First-principles data

| Formula | Space group | System | Theory | Remark | Formation energy [eV/atom] |
|---|---|---|---|---|---|
| Ir3AlB | #166 | - | MACE-MPA-0 (machine-learned potential) | - | -0.41 |
| Sc2In2Sb3F3 | C2 | - | r²SCAN | - | -1.72 |
| MoPt3S8 | C2/m | - | rev-vdW-DF2 | - | -0.47 |
| Zr2TiGe2 | #127 | - | PET-OMAD-S (machine-learned potential) | - | -0.86 |
| Ru3Co4Ni | #6 | - | PBEsol | - | 0.16 |
| FeS6F2 | P-1 | spins ferromagnetic | LDA | doubtful: it includes the strain energy of another functional's geometry | -0.78 |
| MgTaPtAu | I-4m2 | - | vdW-DF3-opt2 | doubtful: it includes the strain energy of another functional's geometry | -0.49 |
| Ge7SSe5Te | #160 | - | SCAN+rVV10 | doubtful: it includes the strain energy of another functional's geometry | -0.17 |
| Fe12Al3Ga | Imm2 | spins ferromagnetic | PBEsol | - | -0.16 |
| Sr2Pt4Si3 | #119 | - | r²SCAN | - | -0.93 |
| Cd5Cu | #123 | - | WC | doubtful: it includes the strain energy of another functional's geometry | 0.05 |
| TiNi6Zn | #187 | - | PBEsol | - | -0.28 |